First-principles data

Within WC, wurtzite MgTe [P63mc] (under biaxial strain of +0.75% in the (0001) plane) is found to have a lowest zone-center optical phonon frequency (negative if imaginary) of 36.84 1/cm.
Within OFR2, CrAs2 [C2/m] is found to have a cell volume per atom of 15.0 Å³ per atom.
Within DFT-PBEsol, rhombohedral MgBi2HfO6 [R3] is found to have a lowest zone-center optical phonon frequency (negative if imaginary) of 75.13 1/cm, an average high-frequency dielectric constant of 5.817, an orientationally averaged refractive index in the long-wavelength limit of 2.412 and a ne − no of -0.069.
Within LAK, orthorhombic KNaCd2BiAs [Imm2] (remark: doubtful: it includes the strain energy of another functional's geometry) is found to have an E_form of -0.37 eV/atom.
monoclinic Ag2HgGeSSe3 [Cm] (under biaxial strain of -0.5% in the (001) plane) was studied in DFT (r2SCAN) (remark: without LO-TO splitting), where its ω_max(Γ) equals 355 1/cm.
Within HSE12s+SOC, tetragonal ZnTl2 [I4/mcm] (in the unit cell of ZnIn2) is found to have a density of electronic states g(E) within roughly 0.2 eV on either side of the Fermi level of 0.336 states/eV per atom.
tetragonal BaAl2Se4 [I4/m] was studied in DFT-PBEsol, where its E_form equals -1.23 eV/atom.
Within PET-MAD-S 1.6 (machine-learned potential), ZrV4W [F-43m] is found to have a lowest zone-center optical phonon frequency (negative if imaginary) of 144.7 1/cm.
Within DFT-PBEsol, orthorhombic Mg4Te2SSe [Pmm2] is found to have a polycrystalline transverse sound velocity of 2.011 km/s and a Debye temperature from elastic wave velocities of 220.5 K.
rhombohedral LaGaO3 was studied in DFT-PBEsol, where its static dielectric constant κ equals 34.3. Experimentally, LaGaO3 (orthorhombic, Pnma) has a static permittivity of 25 (at 1 MHz).
Within DFT-PBEsol, rhombohedral MgCd2ZnO4 [R3m] (+3.6% [0001]/[11-20] shear strain) (remark: doubtful: the gap is so narrow that the bands may be crossed or inverted) is found to have a computed E_gap of 0.13 eV.
wurtzite BP [P63mc] (-0.8% uniaxial strain along [11-20]) was studied in DFT (r2SCAN), where its ⟨ε⊥⟩ equals 0.066 %.